Simulation summary

Ta₃Al₅ (space group Fmm2, orthorhombic); DFT-r2SCAN; volume 16.6 Å³ per atom
CsBiO₂ (space group C2/c, monoclinic); MACE-MPA-0 (machine-learned potential); volume 26.3 Å³ per atom